Computed values

ordered ZnSe0.75S0.25 (space group R3m); derived from AMSET without the carriers' screening of phonons (r²SCAN's bands fitted to HSE06's, with spin-orbit coupling), and from the phonons' Boltzmann equation (r²SCAN+rVV10); peak figure of merit with holes at 600 K for the lattice scaled from 300 K 0.0459